With HSE, we obtain for BaSiP2O8 (space group C2/m) (-1.6% biaxial strain in the (001) plane) an average volume per atom of 12 Å3/atom.
With LDA, we obtain for fluorite-type O$_2$Sn (remark: doubtful: it includes the strain energy of another functional's geometry) an enthalpy of formation of -1.8 eV/atom. When O2Sn (rutile, P42/mnm) is measured, the formation enthalpy is -138.8 kcal/mol.
Calculations on La3NbO7 (space group Cmcm) (+0.8% uniaxial strain along [010]) with MACE-MPA-0 (machine-learned potential) yield an elastic strain energy of 0.388 meV atom⁻¹ and a uniaxial stress (tension positive) of 1.020 GPa.
With MGGAC, we obtain for Li$_3$O$_4$Ta (space group I$\bar{4}$3m) a median of the energy distribution of optical transitions of 10.27 eV.
Calculations on ordered TaSe$_{0.25}$S$_{2.75}$ (space group Pm) (+2% isotropic strain within the (010) plane) with r2SCAN+D3(BJ) yield a maximum first-shell Se–neighbour separation r$_{max}$ of 2.636 angstrom and a lattice strain perpendicular to the (010) planes of -0.489 %.
With r²SCAN, we obtain for BBrO$_3$Pb$_2$ (space group P321) an elastic tensor component C$_{13}$ of 15.69 GPa, an elastic tensor component C$_{33}$ of 37.72 GPa, an elastic tensor component C$_{44}$ of 13.47 GPa, an isotropic Poisson ratio (VRH) of 0.303, a polycrystalline longitudinal sound velocity of 2.921 km/s and a S-wave velocity of the polycrystalline material of 1.554 km/s.
With r²SCAN, we obtain for NaRuS$_2$ (space group P$\bar{3}$m1) an average volume per atom of 18 Å3/atom.
Calculations on Cd$_5$Mg$_2$O$_8$Zn (space group P4mm) with TM yield an electronic DOS in a window of about ±0.4 eV centered on the Fermi energy of 0.186 states/eV per atom.
Calculations on Y2W (space group I4/mmm) (at 8 GPa) with GGA-PBEsol yield an electronic DOS in a window of about ±0.2 eV centered on the Fermi energy of 1.204 states/eV per atom and a mean Fermi speed of 3.437 10⁵ m/s.
With LDA, we obtain for As$_3$B$_4$N (space group P$\bar{4}$3m) an isotropic Poisson ratio (VRH) of 0.164, a Vickers hardness H$_V$ from an empirical formula of 23.52 GPa, a polycrystalline longitudinal sound velocity of 8.583 km/s, a S-wave velocity of the polycrystalline material of 5.443 km/s and an elastic-constant Debye temperature T$_D$ of 798.2 K.
Calculations on Al$_3$CuMo$_2$ (space group P4/mmm) (-2% isotropic strain within the (001) plane) with HSE yield an electronic DOS in a window of about ±0.2 eV centered on the Fermi energy of 0.367 states/eV per atom and a mean in-plane normal stress in the tension-positive convention of -6.158 GPa.
Calculations on Fe$_3$MnN$_4$ (space group P$\bar{4}$3m) with HSE yield an electronic DOS in a window of about ±0.2 eV centered on the Fermi energy of 0.161 states/eV per atom, a spin polarization near E$_F$ of 12.09 % and a maximum atom-resolved spin moment of 3.576 μB.
Calculations on AlAs$_3$Ga$_4$Sb$_2$ (space group Imm2) with r²SCAN yield a bulk modulus K of 64 GPa.
With MACE-MPA-0 (machine-learned potential), we obtain for Ba$_2$O$_6$PbZr (space group P4/mmm) (remark: without LO-TO splitting) a top zone-centre optical mode of 634 1/cm.
With r²SCAN, we obtain for Cu$_3$RuTi$_5$ (space group I$\bar{4}$m2) an electronic DOS in a window of about ±0.2 eV centered on the Fermi energy of 1.239 states/eV per atom.
With HSE06+BSE, we obtain for Be$_2$F$_3$I (space group Cm) an E$_b$ (lowest direct exciton) of 1.524 eV, an energy of the first bright exciton of 4.749 eV and a refractive index at 589 nm including excitonic effects of 1.652.